DFT results

CoMn [Pm-3m], (110) surface, 7.9 Å film by MACE-MPA-0 (machine-learned potential) -> surface energy per unit area 2.09 J/m²